Calculated properties

| compound | method | remark | log10 of the bimolecular rate constant in cm³/(molecule·s) at 100 °C (high-pressure limit) | log10 of the bimolecular rate constant in cm³/(molecule·s) at 200 °C (high-pressure limit) | log10 of the bimolecular rate constant in cm³/(molecule·s) at 300 °C (high-pressure limit) | log10 of the bimolecular rate constant in cm³/(molecule·s) at 400 °C (high-pressure limit) |
|---|---|---|---|---|---|---|
| the gas-phase ligand exchange Sc(N(CH3)2)3 + Si2H6 → ScH(N(CH3)2)2 + CH3N(CH3)SiH2SiH3 | transition-state theory with Eckart tunneling on PBE0-D3(BJ)//ωB97X-D3(BJ) | not checked against measurements; overstated, as the saddle lies below the reactants | -16.6 | -14.7 | -13.5 | -13.1 |